Computed values

Interstitial Ru in orthorhombic ZnHfSiO4F2 (space group Pna21, orthorhombic) was studied in r2SCAN, against HSE06's band edges, where its EC − ED equals 2.64 eV, its energy of the defect's acceptor level (E_VBM = 0) equals 4.72 eV and its ionization energy of the deepest defect level, measured from the nearer band edge equals 3.29 eV.

Within r2SCAN, against HSE06's band edges, interstitial H in Be13C5N2 (space group Pnma) is found to have an EC − ED of 0.64 eV, an ionization energy of the deepest defect level, measured from the nearer band edge of 0.64 eV, an energy of the defect's acceptor level (E_VBM = 0) of 1.57 eV and a formation energy of H_i⁺ at the VBM of 1.08 eV.

Within r2SCAN, against HSE06's band edges, interstitial H in tetragonal Cu2BeSiTe4 (space group I-42m, tetragonal) is found to have an EC − ED of 0.63 eV, an ionization energy of the deepest defect level, measured from the nearer band edge of 0.18 eV, an energy of the defect's acceptor level (E_VBM = 0) of 0.18 eV and a formation energy of H_i⁺ at the VBM of 1.64 eV.

Ge at the As position in rhombohedral Cs3Ta2As4O12Cl (space group R-3m, rhombohedral) was studied in r2SCAN, against HSE06's band edges, where its EC − ED equals 2.85 eV, its ionization energy of the deepest defect level, measured from the nearer band edge equals 1.71 eV and its energy of the defect's acceptor level (E_VBM = 0) equals 1.71 eV.

Ge at the As position in triclinic BiAsO3 (space group P-1, triclinic) was studied in r2SCAN, against HSE06's band edges, where its EC − ED equals 1.28 eV, its energy of the defect's acceptor level (E_VBM = 0) equals 2.24 eV and its ionization energy of the deepest defect level, measured from the nearer band edge equals 1.28 eV.

A C vacancy in orthorhombic GeSi13C14 (space group Pmm2, orthorhombic) was studied in r2SCAN+rVV10, against HSE06's band edges, where its EC − ED equals 0.36 eV and its ionization energy of the deepest defect level, measured from the nearer band edge equals 0.63 eV.

Ga at the Ge position in tetragonal LiAgBeGeS4 (space group I-4, tetragonal) was studied in r2SCAN, against HSE06's band edges, where its EC − ED equals 3.06 eV, its dopant acceptor level above the VBM equals 0.22 eV and its ionization energy of the deepest defect level, measured from the nearer band edge equals 0.22 eV.

Interstitial Cl in wolframite-type magnesium wolframate was studied in r2SCAN, against HSE06's band edges, where its EC − ED equals 1.87 eV, its energy of the defect's acceptor level (E_VBM = 0) equals 2.98 eV and its ionization energy of the deepest defect level, measured from the nearer band edge equals 1.87 eV.